Relaxed structures from a DFT study of these cases:
- bis(ethylcyclopentadienyl)ruthenium adsorbed on a full inhibitor layer of isopropanol (bound by iPrOH → C3H7O* + ½ H2; 3.4 per nm²) on bare Cu(111)
- the reaction Ru(EtCp)2 → C14H17Ru* + H* (by C-H scission; Ru(EtCp)2 = bis(ethylcyclopentadienyl)ruthenium) at a full inhibitor layer of isopropanol (bound by iPrOH → C3H7O* + ½ H2; 3.4 per nm²) on bare Cu(111)
- the reaction [C3H7O]* + Ru(EtCp)2 → EtCp* + [C3H7O]Ru(EtCp) (Ru(EtCp)2 = bis(ethylcyclopentadienyl)ruthenium) at a full inhibitor layer of isopropanol (bound by iPrOH → C3H7O* + ½ H2; 3.4 per nm²) on bare Cu(111)
- bis(ethylcyclopentadienyl)ruthenium adsorbed on a full inhibitor layer of isopropanol (bound by iPrOH → C3H7O* + ½ H2; 3.4 per nm²), less one molecule per cell, on bare Cu(111)
- the reaction Ru(EtCp)2 → C14H17Ru* + H* (by C-H scission; Ru(EtCp)2 = bis(ethylcyclopentadienyl)ruthenium) at a full inhibitor layer of isopropanol (bound by iPrOH → C3H7O* + ½ H2; 3.4 per nm²), less one molecule per cell, on bare Cu(111)
- the reaction [C3H7O]* + Ru(EtCp)2 → EtCp* + [C3H7O]Ru(EtCp) (Ru(EtCp)2 = bis(ethylcyclopentadienyl)ruthenium) at a full inhibitor layer of isopropanol (bound by iPrOH → C3H7O* + ½ H2; 3.4 per nm²), less one molecule per cell, on bare Cu(111)

They can include metastable forms and reference structures, such as a clean host or a free molecule. Learned potentials proposed many of the starting structures, and made any amorphous part.

A slab (C29Cu108H53O5Ru), relaxed in r2SCAN+rVV10 with the first 54 atoms held:
196
Lattice="13.0813 0 0 -6.5407 11.3288 0 0 0 30" pbc="T T F"
Cu 2.907 0 6
Cu 7.267 0 6
Cu 11.628 0 6
Cu 0.727 1.259 6
Cu 5.087 1.259 6
Cu 9.448 1.259 6
Cu -1.454 2.518 6
Cu 2.907 2.518 6
Cu 7.267 2.518 6
Cu 0.727 3.776 6
Cu 5.087 3.776 6
Cu 9.448 3.776 6
Cu -1.454 5.035 6
Cu 2.907 5.035 6
Cu 7.267 5.035 6
Cu -3.634 6.294 6
Cu 0.727 6.294 6
Cu 5.087 6.294 6
Cu -1.454 7.553 6
Cu 2.907 7.553 6
Cu 7.267 7.553 6
Cu -3.634 8.811 6
Cu 0.727 8.811 6
Cu 5.087 8.811 6
Cu -5.814 10.07 6
Cu -1.453 10.07 6
Cu 2.907 10.07 6
Cu 1.454 0 8.056
Cu 5.814 0 8.056
Cu 10.174 0 8.056
Cu -0.727 1.259 8.056
Cu 3.634 1.259 8.056
Cu 7.994 1.259 8.056
Cu 1.454 2.518 8.056
Cu 5.814 2.518 8.056
Cu 10.174 2.518 8.056
Cu -0.727 3.776 8.056
Cu 3.634 3.776 8.056
Cu 7.994 3.776 8.056
Cu -2.907 5.035 8.056
Cu 1.454 5.035 8.056
Cu 5.814 5.035 8.056
Cu -0.727 6.294 8.056
Cu 3.634 6.294 8.056
Cu 7.994 6.294 8.056
Cu -2.907 7.553 8.056
Cu 1.454 7.553 8.056
Cu 5.814 7.553 8.056
Cu -5.087 8.811 8.056
Cu -0.727 8.811 8.056
Cu 3.634 8.811 8.056
Cu -2.907 10.07 8.056
Cu 1.454 10.07 8.056
Cu 5.814 10.07 8.056
Cu 8.706 0.009 10.146
Cu 2.174 1.247 10.068
Cu 6.537 1.225 10.1
Cu 10.891 1.239 10.14
Cu -0.014 2.523 10.135
Cu 4.353 2.496 10.069
Cu 8.719 2.507 10.095
Cu 2.176 3.768 10.11
Cu 6.541 3.777 10.098
Cu 10.891 3.757 10.082
Cu 0.011 5.02 10.089
Cu 4.336 5.018 10.107
Cu 8.713 5.024 10.128
Cu -2.208 6.289 10.09
Cu 2.177 6.264 10.098
Cu 6.541 6.284 10.091
Cu 0.016 7.538 10.113
Cu 8.705 7.541 10.09
Cu 4.37 7.56 10.108
Cu -2.181 8.817 10.081
Cu 2.163 8.799 10.092
Cu -4.398 10.065 10.108
Cu -0.007 10.058 10.108
Cu 4.36 10.059 10.096
Cu -2.178 11.302 10.097
Cu 6.523 11.313 10.096
Cu 6.535 8.796 10.151
Cu -1.454 5.055 12.045
Cu 2.905 0.004 12.116
Cu 11.613 0.006 12.144
Cu 0.762 1.251 12.094
Cu 5.058 1.259 12.109
Cu 2.925 2.469 12.109
Cu 7.219 2.484 12.099
Cu 5.063 3.73 12.114
Cu 9.418 3.792 12.1
Cu 5.056 6.262 12.092
Cu -1.47 7.55 12.078
Cu 2.905 7.547 12.096
Cu 7.25 7.547 12.143
Cu -3.63 8.824 12.085
Cu 2.897 10.052 12.093
Cu 7.257 0.027 12.222
Cu 9.405 1.216 12.228
Cu -1.384 2.512 12.172
Cu 0.726 3.713 12.185
Cu 7.192 4.934 12.165
Cu 2.97 5.006 12.198
Cu -3.571 6.32 12.173
Cu 0.698 6.33 12.151
Cu 5.032 8.726 12.215
Cu 0.756 8.78 12.165
Cu -5.742 10.076 12.206
Cu -1.526 10.067 12.171
O 10.24 2.675 13.533
O 1.428 5.053 13.518
O 7.974 6.195 13.497
O -0.079 9.996 13.548
O 5.812 10.045 13.531
H -1.286 4.571 14.519
H -2.921 5.23 14.461
H 5.645 6.425 14.643
H -0.038 7.636 14.732
H -3.082 10.271 14.737
H 12.4 1.03 14.761
H 6.199 1.309 14.781
H 4.366 3.244 14.775
H -1.682 8.278 14.82
H 7.608 8.405 14.803
H 10.758 0.38 14.901
H 1.705 0.95 14.859
C 10.272 3.106 14.897
H 8.141 3.433 14.886
C 1.366 5.178 14.943
C 7.776 6.27 14.915
H 2.61 6.936 14.898
C -2.274 4.523 14.988
H 6.22 4.794 14.977
H 1.925 9.158 15.047
C -0.115 9.764 14.958
C 5.757 10.222 14.957
H 3.885 9.21 15.121
H 0.418 3.259 15.182
H 3.486 5.436 15.223
H 0.448 5.731 15.179
C 6.36 5.845 15.236
H -3.86 7.828 15.204
C -0.671 8.379 15.227
C 11.786 0.278 15.265
H 6.779 10.13 15.339
H 1.695 10.898 15.262
H 10.975 2.461 15.431
H 2.177 3.221 15.355
H 8.453 5.55 15.384
C 2.559 5.979 15.426
C 8.157 7.657 15.379
H 5.279 8.166 15.408
H -0.778 10.515 15.401
H 8.634 1.853 15.486
C 8.892 2.914 15.49
C 1.286 9.915 15.508
C 1.282 3.805 15.572
C 4.875 9.161 15.574
C 2.13 0.444 15.716
C 5.778 1.767 15.668
C 4.802 2.807 15.665
C -3.47 10.703 15.651
H -2.173 4.845 16.029
H 11.807 0.47 16.341
H 6.13 5.971 16.297
H -0.696 8.16 16.298
H 7.951 7.806 16.442
H 8.831 3.279 16.519
H 2.493 6.177 16.5
H 1.311 9.778 16.593
Ru 3.974 1.073 16.673
H 1.181 3.886 16.658
H 4.775 9.32 16.652
C 6.092 1.463 17.027
C 4.519 3.148 17.024
C -3.148 10.318 16.988
C 1.872 0.718 17.095
H -2.463 9.533 17.269
H 6.804 0.723 17.365
H 3.822 3.903 17.359
H 1.203 1.475 17.478
C 5.315 2.317 17.877
C -3.889 11.147 17.893
C 5.427 2.439 19.361
H 7.442 3.245 19.362
H 6.181 4.477 19.356
C -3.915 11.047 19.387
H -1.786 10.736 19.615
H -2.732 9.249 19.673
H -4.841 10.542 19.691
H 2.573 0.727 19.807
H 5.709 1.475 19.79
H 4.45 2.697 19.782
C 6.457 3.5 19.758
C -2.722 10.3 19.969
H 6.538 3.587 20.843
H -2.73 10.337 21.059

A slab (C29Cu108H53O5Ru), relaxed in r2SCAN+rVV10 with the first 54 atoms held:
196
Lattice="13.0813 0 0 -6.5407 11.3288 0 0 0 30" pbc="T T F"
Cu 2.907 0 6
Cu 7.267 0 6
Cu 11.628 0 6
Cu 0.727 1.259 6
Cu 5.087 1.259 6
Cu 9.448 1.259 6
Cu -1.454 2.518 6
Cu 2.907 2.518 6
Cu 7.267 2.518 6
Cu 0.727 3.776 6
Cu 5.087 3.776 6
Cu 9.448 3.776 6
Cu -1.454 5.035 6
Cu 2.907 5.035 6
Cu 7.267 5.035 6
Cu -3.634 6.294 6
Cu 0.727 6.294 6
Cu 5.087 6.294 6
Cu -1.454 7.553 6
Cu 2.907 7.553 6
Cu 7.267 7.553 6
Cu -3.634 8.811 6
Cu 0.727 8.811 6
Cu 5.087 8.811 6
Cu -5.814 10.07 6
Cu -1.453 10.07 6
Cu 2.907 10.07 6
Cu 1.454 0 8.056
Cu 5.814 0 8.056
Cu 10.174 0 8.056
Cu -0.727 1.259 8.056
Cu 3.634 1.259 8.056
Cu 7.994 1.259 8.056
Cu 1.454 2.518 8.056
Cu 5.814 2.518 8.056
Cu 10.174 2.518 8.056
Cu -0.727 3.776 8.056
Cu 3.634 3.776 8.056
Cu 7.994 3.776 8.056
Cu -2.907 5.035 8.056
Cu 1.454 5.035 8.056
Cu 5.814 5.035 8.056
Cu -0.727 6.294 8.056
Cu 3.634 6.294 8.056
Cu 7.994 6.294 8.056
Cu -2.907 7.553 8.056
Cu 1.454 7.553 8.056
Cu 5.814 7.553 8.056
Cu -5.087 8.811 8.056
Cu -0.727 8.811 8.056
Cu 3.634 8.811 8.056
Cu -2.907 10.07 8.056
Cu 1.454 10.07 8.056
Cu 5.814 10.07 8.056
Cu 8.705 0.003 10.137
Cu 2.176 1.248 10.072
Cu 6.529 1.234 10.099
Cu 10.898 1.24 10.127
Cu -0.015 2.523 10.14
Cu 4.364 2.486 10.106
Cu 8.721 2.504 10.094
Cu 2.172 3.771 10.1
Cu 6.541 3.786 10.104
Cu 10.89 3.756 10.091
Cu 0.006 5.021 10.1
Cu 4.333 5.02 10.098
Cu 8.711 5.022 10.144
Cu -2.213 6.283 10.1
Cu 2.167 6.266 10.103
Cu 6.539 6.284 10.093
Cu 0 7.522 10.1
Cu 8.707 7.534 10.091
Cu 4.363 7.558 10.108
Cu -2.178 8.814 10.096
Cu 2.17 8.796 10.07
Cu 6.534 8.798 10.141
Cu -4.388 10.058 10.108
Cu -0.014 10.062 10.094
Cu 4.359 10.06 10.095
Cu -2.171 11.314 10.102
Cu 6.527 11.313 10.093
Cu 2.887 0 12.099
Cu 11.614 0.003 12.126
Cu 0.757 1.256 12.102
Cu 2.91 2.483 12.103
Cu 7.232 2.514 12.074
Cu 5.064 3.759 12.127
Cu 9.425 3.789 12.129
Cu -1.462 5.048 12.069
Cu 5.052 6.267 12.092
Cu -1.459 7.543 12.116
Cu 2.89 7.551 12.1
Cu 7.246 7.563 12.128
Cu -3.627 8.812 12.092
Cu 0.728 8.779 12.095
Cu 2.869 10.024 12.098
Cu 9.401 1.18 12.184
Cu 5.045 1.305 12.186
Cu -1.389 2.506 12.183
Cu 0.714 3.72 12.185
Cu 2.965 5.016 12.176
Cu 7.193 4.96 12.199
Cu -3.563 6.306 12.197
Cu 0.681 6.347 12.178
Cu 5.022 8.727 12.196
Cu -1.499 9.984 12.166
Cu -5.74 10.074 12.2
Cu 0.76 11.296 12.18
O 10.159 2.509 13.501
O 1.451 5.056 13.498
O 7.978 6.283 13.506
O 5.79 10.049 13.51
O -0.773 11.28 13.486
H -0.531 1.009 14.825
H 8.078 3.481 14.822
H -2.684 4.813 14.81
H 5.872 7.238 14.801
H -4.923 8.586 14.821
H 3.688 11.039 14.801
H 3.688 0.712 14.902
C 10.08 2.682 14.918
C 1.515 5.1 14.926
C 7.875 6.453 14.924
H 2.024 7.195 14.929
C 5.675 10.212 14.926
C -0.849 11.242 14.913
H 3.002 3.559 14.994
H -1.206 3.858 14.983
H 5.955 5.485 15.031
H 3.419 6.104 15.007
H -3.429 7.666 15.04
H -0.48 9.127 15.044
H 3.732 9.284 15.007
H -2.769 10.272 15.006
H 0.936 0.056 15.079
H 8.158 1.733 15.072
H 1.343 2.958 15.129
H 0.986 10.121 15.095
C 12.959 0.137 15.347
H 6.149 0.844 15.273
C 8.625 2.685 15.341
C -2.248 3.939 15.306
H 0.492 5.275 15.289
C 6.411 6.436 15.319
C 8.599 7.722 15.331
C 4.207 10.221 15.312
C -2.302 11.203 15.344
H 10.578 1.819 15.38
C 2.019 3.764 15.433
H 8.375 5.596 15.393
C 2.394 6.259 15.359
H 6.156 9.345 15.396
C -0.054 10.059 15.431
H 5.02 2.715 15.946
H 12.877 0.299 16.425
H 8.521 2.834 16.418
H -2.271 4.097 16.388
H 2.402 6.354 16.448
H 6.292 6.565 16.397
H -4.542 7.881 16.411
H 4.084 10.344 16.392
H -2.381 11.279 16.431
H 2.122 3.756 16.52
H -0.072 10.024 16.523
C 5.311 2.949 16.96
H 1.925 1.275 17.238
H 4.33 4.929 17.317
H 6.572 1.194 17.555
C 4.947 4.123 17.687
C 6.131 2.145 17.811
C 2.287 1.401 18.248
H -3.066 10.865 18.589
Ru 4.174 2.376 18.733
H 1.433 3.381 18.858
H 6.531 6.642 18.887
C 3.115 0.483 18.963
C 5.535 4.056 18.991
C 2.034 2.518 19.102
C 6.275 2.83 19.058
H 6.843 2.489 19.911
H 7.589 5.663 19.901
C 6.612 6.147 19.857
C 5.489 5.122 20.037
H 4.519 5.625 19.998
H 5.985 0.037 20.252
C 3.389 1.027 20.26
C 2.713 2.288 20.338
H -1.632 9.969 20.282
H 6.576 6.915 20.632
C -1.25 10.801 20.877
H 5.563 4.661 21.026
H 2.719 2.949 21.192
C 4.16 0.372 21.362
H -0.699 10.379 21.718
H 4.559 1.15 22.019
H -3.075 11.11 21.974

A slab (C15Cu108H35O5), relaxed in r2SCAN+rVV10 with the first 54 atoms held:
163
Lattice="13.0813 0 0 -6.5407 11.3288 0 0 0 25" pbc="T T F"
Cu 2.907 0 6
Cu 7.267 0 6
Cu 11.628 0 6
Cu 0.727 1.259 6
Cu 5.087 1.259 6
Cu 9.448 1.259 6
Cu -1.454 2.518 6
Cu 2.907 2.518 6
Cu 7.267 2.518 6
Cu 0.727 3.776 6
Cu 5.087 3.776 6
Cu 9.448 3.776 6
Cu -1.454 5.035 6
Cu 2.907 5.035 6
Cu 7.267 5.035 6
Cu -3.634 6.294 6
Cu 0.727 6.294 6
Cu 5.087 6.294 6
Cu -1.454 7.553 6
Cu 2.907 7.553 6
Cu 7.267 7.553 6
Cu -3.634 8.811 6
Cu 0.727 8.811 6
Cu 5.087 8.811 6
Cu -5.814 10.07 6
Cu -1.453 10.07 6
Cu 2.907 10.07 6
Cu 1.454 0 8.056
Cu 5.814 0 8.056
Cu 10.174 0 8.056
Cu -0.727 1.259 8.056
Cu 3.634 1.259 8.056
Cu 7.994 1.259 8.056
Cu 1.454 2.518 8.056
Cu 5.814 2.518 8.056
Cu 10.174 2.518 8.056
Cu -0.727 3.776 8.056
Cu 3.634 3.776 8.056
Cu 7.994 3.776 8.056
Cu -2.907 5.035 8.056
Cu 1.454 5.035 8.056
Cu 5.814 5.035 8.056
Cu -0.727 6.294 8.056
Cu 3.634 6.294 8.056
Cu 7.994 6.294 8.056
Cu -2.907 7.553 8.056
Cu 1.454 7.553 8.056
Cu 5.814 7.553 8.056
Cu -5.087 8.811 8.056
Cu -0.727 8.811 8.056
Cu 3.634 8.811 8.056
Cu -2.907 10.07 8.056
Cu 1.454 10.07 8.056
Cu 5.814 10.07 8.056
Cu 8.701 0.002 10.139
Cu 2.176 1.247 10.07
Cu 6.529 1.233 10.099
Cu 10.897 1.24 10.126
Cu -0.015 2.523 10.139
Cu 4.364 2.486 10.103
Cu 8.721 2.504 10.092
Cu 2.172 3.771 10.098
Cu 6.542 3.787 10.1
Cu 10.891 3.757 10.09
Cu 0.006 5.021 10.101
Cu 4.332 5.021 10.095
Cu 8.713 5.023 10.143
Cu -2.213 6.285 10.1
Cu 2.167 6.266 10.103
Cu 6.54 6.285 10.091
Cu 0.002 7.52 10.102
Cu 8.708 7.535 10.09
Cu 4.362 7.56 10.107
Cu -2.174 8.816 10.098
Cu 2.169 8.795 10.069
Cu 6.533 8.798 10.14
Cu -4.388 10.058 10.106
Cu -0.014 10.062 10.099
Cu 4.357 10.06 10.094
Cu -2.17 11.314 10.102
Cu 6.526 11.313 10.092
Cu 2.888 0 12.096
Cu 11.613 0.001 12.124
Cu 0.756 1.255 12.099
Cu 2.908 2.484 12.098
Cu 7.233 2.514 12.069
Cu 5.065 3.761 12.118
Cu 9.426 3.788 12.127
Cu -1.462 5.049 12.069
Cu 5.053 6.269 12.088
Cu -1.456 7.545 12.117
Cu 2.889 7.552 12.099
Cu 7.247 7.564 12.127
Cu -3.623 8.814 12.09
Cu 0.727 8.776 12.097
Cu 2.865 10.024 12.097
Cu 9.397 1.178 12.181
Cu 5.042 1.309 12.183
Cu -1.391 2.506 12.181
Cu 0.713 3.719 12.187
Cu 2.966 5.017 12.174
Cu 7.195 4.96 12.194
Cu -3.563 6.307 12.196
Cu 0.685 6.34 12.186
Cu 5.021 8.728 12.195
Cu -1.494 9.992 12.178
Cu -5.739 10.073 12.196
Cu 0.75 11.296 12.189
O 10.158 2.503 13.5
O 1.465 5.039 13.506
O 7.975 6.28 13.506
O 5.796 10.048 13.507
O -0.79 11.31 13.506
H -0.527 1.019 14.805
H 8.064 3.456 14.819
H -2.707 4.799 14.817
H 5.874 7.235 14.811
H -4.914 8.582 14.806
H 3.699 11.035 14.798
H 3.647 0.702 14.947
C 10.069 2.666 14.917
C 1.536 5.093 14.934
C 7.878 6.451 14.923
H 2 7.198 14.933
C 5.69 10.222 14.923
C -0.875 11.275 14.934
H 0.948 0.075 15.044
H 8.153 1.703 15.022
H -1.227 3.853 15.007
H 5.957 5.485 15.043
H 3.418 6.134 14.973
H -3.423 7.659 15.026
H 3.753 9.284 15.026
H -2.775 10.262 14.964
H 1.427 2.945 15.109
H 3.074 3.597 15.079
H -0.454 9.171 15.077
H 0.988 10.198 15.098
C 12.975 0.152 15.326
H 6.086 0.893 15.301
C 8.608 2.65 15.324
C 10.809 3.927 15.318
H 0.512 5.255 15.299
C 6.417 6.436 15.328
C 8.607 7.72 15.321
C 4.226 10.226 15.317
H 10.57 1.805 15.378
H 8.382 5.595 15.39
C 2.399 6.268 15.351
H 6.178 9.359 15.395
C -2.331 11.185 15.352
C 2.059 3.768 15.455
C -0.044 10.116 15.451
H -0.17 0.322 16.404
H 8.493 2.768 16.405
H -2.308 4.084 16.399
H 2.436 6.361 16.439
H 6.303 6.572 16.407
H -4.529 7.888 16.4
H 4.106 10.362 16.395
H -2.425 11.192 16.441
H 2.084 3.759 16.548
H -0.043 10.091 16.543

A slab (C29Cu108H53O5Ru), relaxed in r2SCAN+rVV10 with the first 54 atoms held:
196
Lattice="13.0813 0 0 -6.5407 11.3288 0 0 0 30" pbc="T T F"
Cu 2.907 0 6
Cu 7.267 0 6
Cu 11.628 0 6
Cu 0.727 1.259 6
Cu 5.087 1.259 6
Cu 9.448 1.259 6
Cu -1.454 2.518 6
Cu 2.907 2.518 6
Cu 7.267 2.518 6
Cu 0.727 3.776 6
Cu 5.087 3.776 6
Cu 9.448 3.776 6
Cu -1.454 5.035 6
Cu 2.907 5.035 6
Cu 7.267 5.035 6
Cu -3.634 6.294 6
Cu 0.727 6.294 6
Cu 5.087 6.294 6
Cu -1.454 7.553 6
Cu 2.907 7.553 6
Cu 7.267 7.553 6
Cu -3.634 8.811 6
Cu 0.727 8.811 6
Cu 5.087 8.811 6
Cu -5.814 10.07 6
Cu -1.453 10.07 6
Cu 2.907 10.07 6
Cu 1.454 0 8.056
Cu 5.814 0 8.056
Cu 10.174 0 8.056
Cu -0.727 1.259 8.056
Cu 3.634 1.259 8.056
Cu 7.994 1.259 8.056
Cu 1.454 2.518 8.056
Cu 5.814 2.518 8.056
Cu 10.174 2.518 8.056
Cu -0.727 3.776 8.056
Cu 3.634 3.776 8.056
Cu 7.994 3.776 8.056
Cu -2.907 5.035 8.056
Cu 1.454 5.035 8.056
Cu 5.814 5.035 8.056
Cu -0.727 6.294 8.056
Cu 3.634 6.294 8.056
Cu 7.994 6.294 8.056
Cu -2.907 7.553 8.056
Cu 1.454 7.553 8.056
Cu 5.814 7.553 8.056
Cu -5.087 8.811 8.056
Cu -0.727 8.811 8.056
Cu 3.634 8.811 8.056
Cu -2.907 10.07 8.056
Cu 1.454 10.07 8.056
Cu 5.814 10.07 8.056
Cu 8.706 0.01 10.136
Cu 6.514 1.217 10.103
Cu 10.894 1.239 10.133
Cu 2.185 1.254 10.092
Cu -0.012 2.525 10.138
Cu 4.352 2.486 10.088
Cu 8.73 2.507 10.073
Cu 2.182 3.756 10.14
Cu 6.526 3.779 10.098
Cu 10.892 3.757 10.079
Cu 0.009 5.014 10.083
Cu 4.332 5.004 10.119
Cu 8.711 5.023 10.125
Cu -2.211 6.291 10.089
Cu 2.181 6.256 10.089
Cu 6.541 6.286 10.087
Cu 0.015 7.536 10.106
Cu 8.704 7.542 10.085
Cu 4.369 7.556 10.092
Cu -2.181 8.821 10.079
Cu 2.163 8.794 10.091
Cu 6.543 8.796 10.139
Cu -4.386 10.091 10.134
Cu -0.004 10.052 10.104
Cu 4.364 10.061 10.085
Cu -2.183 11.301 10.114
Cu 6.532 11.318 10.097
Cu 7.259 2.475 12.025
Cu -1.464 5.056 12.039
Cu 11.611 0.014 12.132
Cu 0.752 1.259 12.091
Cu 5.045 3.719 12.125
Cu 9.414 3.791 12.098
Cu 0.694 6.319 12.116
Cu 5.056 6.26 12.085
Cu -1.473 7.549 12.073
Cu 2.91 7.54 12.083
Cu 7.253 7.543 12.142
Cu -3.626 8.825 12.07
Cu 2.899 10.049 12.077
Cu 2.932 0.029 12.216
Cu 7.273 0.013 12.2
Cu 5.059 1.236 12.178
Cu 9.409 1.214 12.214
Cu -1.4 2.515 12.173
Cu 2.916 2.482 12.216
Cu 0.713 3.723 12.199
Cu 2.957 5.023 12.225
Cu 7.202 4.957 12.157
Cu -3.588 6.323 12.171
Cu 5.038 8.722 12.169
Cu 0.767 8.753 12.176
Cu -5.756 10.076 12.197
Cu -1.493 10.059 12.165
O 10.223 2.681 13.548
O 1.388 5.089 13.537
O 7.98 6.207 13.547
O 5.73 10.036 13.515
O -0.023 9.973 13.551
H 6.011 3.693 13.901
H -3.844 10.5 14.209
H -1.265 4.578 14.34
H 1.066 1.314 14.416
H -2.893 5.255 14.406
Ru 3.868 1.589 14.531
H 6.731 1.193 14.604
C 5.507 3.059 14.63
H 10.347 0.172 14.737
H 2.091 7.326 14.708
H -1.83 8.36 14.678
H 7.451 8.541 14.664
H 3.601 9.03 14.734
H 5.787 6.173 14.811
H -3.909 8.196 14.81
H 11.953 0.908 14.862
C 10.322 3.155 14.893
C -2.206 4.564 14.9
C 1.132 5.425 14.905
H 0.142 5.892 14.939
H -0.203 7.724 14.929
C -0.305 9.859 14.945
C 5.432 10.106 14.922
H 8.227 3.588 14.972
C 7.916 6.466 14.958
C 5.938 1.767 15.057
H 4.993 7.998 15.053
C -3.898 11.168 15.074
C 11.322 0.102 15.232
C 1.6 0.824 15.224
C 8.186 7.93 15.194
C -0.903 8.5 15.24
H -1.056 10.623 15.167
H 3.162 6.085 15.329
C 4.533 8.952 15.301
H 11.033 2.513 15.423
H 0.262 3.526 15.413
H 3.914 4.393 15.394
H 8.714 5.889 15.439
C 2.138 6.457 15.371
H 1.448 11.029 15.448
C 4.44 3.458 15.477
C 6.591 5.997 15.534
H 6.384 10.05 15.461
H 8.66 2.001 15.622
C 8.969 3.045 15.562
H 1.992 3.587 15.638
H 1.663 9.287 15.606
C 1.08 4.169 15.745
H 6.613 4.932 15.753
C 0.956 10.103 15.753
H -2.005 4.921 15.915
H 11.186 0.227 16.31
C 5.224 1.456 16.26
H 8.15 8.183 16.256
H -1.113 8.376 16.307
H 1.924 6.786 16.392
H 4.297 8.967 16.369
C -3.673 10.631 16.398
C 4.315 2.504 16.544
H 6.353 6.528 16.458
C 1.238 0.865 16.57
H 8.987 3.46 16.573
H -2.951 9.862 16.63
H 0.924 4.413 16.8
H 0.729 10.166 16.821
H 5.346 0.571 16.865
H 0.488 1.515 17.004
C -4.531 11.241 17.295
H 2.483 2.691 17.641
C 3.558 2.696 17.817
H 3.699 4.864 17.875
H 3.766 1.849 18.475
C 3.963 4.005 18.496
H 5.04 4.043 18.674
H -3.704 9.027 18.807
C -4.638 10.985 18.767
H -5.646 10.617 18.996
H -2.592 10.356 19.123
H 1.989 0.604 19.314
C -3.609 9.997 19.3
H 3.454 4.115 19.456
H -3.728 9.841 20.373
